DFT results

| Formula | Space group | System | Method | Remark | Result |
|---|---|---|---|---|---|
| Ruddlesden-Popper ZrSr2O4 | - | -2.4% uniaxial strain along [001], other dimensions held | GLLB-SC | doubtful | directionally averaged hole effective mass (harmonic mean) 1.706 mₑ |
| ordered W0.5Mo0.5SeTe | P-6m2 | -2.4% biaxial strain in the (0001) plane | rev-vdW-DF2 | - | directionally averaged hole effective mass (harmonic mean) 0.561 mₑ; average in-plane normal stress (+ tensile, − compressive) -4.851 GPa |
| ScLaPbO4 | I4mm | +3% uniaxial strain along [001] | DFT-PBEsol | - | directionally averaged hole effective mass (harmonic mean) 0.690 mₑ; energy relative to the unstrained structure 1.666 meV/atom; uniaxial stress σ (positive in tension) 1.285 GPa |
| ordered Hf0.25Zr0.25Ti0.5O2 | Pm | -2% uniaxial strain along [001] | DFT-PBEsol | doubtful | directionally averaged hole effective mass (harmonic mean) 2.574 mₑ |
| Sr2SbCl | P3m1 | - | DFT-r2SCAN | doubtful | directionally averaged hole effective mass (harmonic mean) 0.988 mₑ |
| Mg3PbSe2Te2 | R3m | - | DFT-r2SCAN | - | directionally averaged hole effective mass (harmonic mean) 0.421 mₑ |
| ordered GeS1.5Se0.5 | - | nanosheet, on the lattice of Sn2S3Se | DFT-PBEsol | - | directionally averaged hole effective mass (harmonic mean) 0.507 mₑ |
| AlScLa2O6 | P4/mmm | - | DFT-r2SCAN | - | directionally averaged hole effective mass (harmonic mean) 0.760 mₑ |
| KLiNb2O6 | R3m | - | DFT-PBE | doubtful | directionally averaged hole effective mass (harmonic mean) 2.282 mₑ |
| GeO2 | P63/mmc | - | DFT (LDA) | doubtful | directionally averaged hole effective mass (harmonic mean) 1.900 mₑ |
| ordered Mg0.25Cd0.5Zn0.25S | Cm | - | DFT-r2SCAN | - | directionally averaged hole effective mass (harmonic mean) 0.478 mₑ |
| BiSbSTe2 | R3m | +1% biaxial strain in the (0001) plane | PBE+D3(BJ) | - | directionally averaged hole effective mass (harmonic mean) 0.152 mₑ; energy relative to the unstrained structure 1.346 meV/atom; average in-plane normal stress (+ tensile, − compressive) 0.732 GPa |
| In3Ga2P5 | I-4m2 | - | DFT-PBE | - | directionally averaged hole effective mass (harmonic mean) 0.140 mₑ |
| ordered In0.5Ga0.5S | - | nanosheet | DFT-PBEsol | - | directionally averaged hole effective mass (harmonic mean) 4.031 mₑ |
| ordered In0.25Ga0.25Al0.5N | Pm | - | DFT-PBEsol | - | directionally averaged hole effective mass (harmonic mean) 0.550 mₑ |
| CdLi2SiTe4 | I-4 | +2.25% shear strain between [100] and [001] | DFT-PBEsol | - | directionally averaged hole effective mass (harmonic mean) 0.417 mₑ |
| ordered CdSnS1.5Se0.5 | P1 | on the lattice of Pb2Sn2S3Se | DFT-PBEsol | - | directionally averaged hole effective mass (harmonic mean) 0.438 mₑ |
| ordered GaP0.4As0.4Sb0.2 | I-4m2 | - | TPSS | - | directionally averaged hole effective mass (harmonic mean) 0.128 mₑ |
| NaCl-type MgSe | - | - | PBE+D3(BJ) | - | directionally averaged hole effective mass (harmonic mean) 0.357 mₑ |
| Zr2LaNaO6 | P4/mmm | - | TPSS | doubtful | directionally averaged hole effective mass (harmonic mean) 1.681 mₑ |
| LiF | - | +1.6% uniaxial strain along [001], other dimensions held | WC | doubtful | directionally averaged hole effective mass (harmonic mean) 2.436 mₑ |
| ScLaSi2O7 | C2 | at 4 GPa | DFT-PBE | doubtful | directionally averaged hole effective mass (harmonic mean) 1.930 mₑ |
| AsP4TaO10 | Pc | - | DFT-PBE | doubtful | directionally averaged hole effective mass (harmonic mean) 1.873 mₑ |
| ordered KSn0.5Ge0.5Cl3 | Pm | -1.5% biaxial strain in the (100) plane | DFT-PBEsol | doubtful | directionally averaged hole effective mass (harmonic mean) 0.842 mₑ |
| Sn2CSiO8 | C2 | +3% biaxial strain in the (100) plane | DFT-PBE | doubtful | directionally averaged hole effective mass (harmonic mean) 6.685 mₑ |
| Cu2CsCl3 | Cmcm | +1.6% biaxial strain in the (001) plane, other dimensions held | DFT-PBEsol | - | directionally averaged hole effective mass (harmonic mean) 3.338 mₑ; energy relative to the unstrained structure 0.449 meV/atom; average in-plane normal stress (+ tensile, − compressive) 0.408 GPa |
| MoSSe | - | sheet, +1.5% uniaxial strain in its plane, at right angles to a shortest lattice vector | DFT-PBEsol | doubtful | directionally averaged hole effective mass (harmonic mean) 0.648 mₑ |
| BiSbSeTe2 | - | sheet, +3.2% uniaxial strain in its plane, at right angles to a shortest lattice vector, other dimensions held | RPBE+D3 | - | directionally averaged hole effective mass (harmonic mean) 0.522 mₑ; energy relative to the unstrained structure 6.142 meV/atom; uniaxial stress (tension positive) 2.005 N/m |
| ordered Sc0.5Al0.5N | R-3m | - | DFT-r2SCAN | - | directionally averaged hole effective mass (harmonic mean) 0.489 mₑ |
| BiZrBaNaO6 | F-43m | - | DFT (LDA) | doubtful | directionally averaged hole effective mass (harmonic mean) 1.383 mₑ |
| Al2ScYN4 | Pmm2 | -4.5% uniaxial strain along [100] | r2SCAN+rVV10 | - | directionally averaged hole effective mass (harmonic mean) 0.421 mₑ |
| SnCs2Br4Cl2 | I4/mmm | - | DFT-PBEsol | doubtful | directionally averaged hole effective mass (harmonic mean) 1.042 mₑ |